{"compound": "Ti₂Ni₃", "space_group": "#63", "system": "under uniaxial strain of +2% in the [100] direction", "method": "DFT-PBEsol", "electronic density of states near the Fermi level (within about 0.2 eV) [states/eV per atom]": 0.764, "elastic strain energy [meV per atom]": 3.218, "uniaxial tensile stress (negative in compression) [GPa]": 4.143}